Crystal	Symmetry	System	Method	Remark	Surface energy [J/m2]
(110)-oriented PdGa2 surface	No. 225	-	r2SCAN	-	1.06
Rh3Sn2Bi	P6/mmm	(10-11) surface	r2SCAN	perhaps lowered by a distortion	1.23
Na2CN2 (sodium carbodiimide)	No. 12	(010) face	r2SCAN	-	0.35
(100)-oriented Na3SnCl7 surface	No. 8	-	r²SCAN+rVV10	-	0.11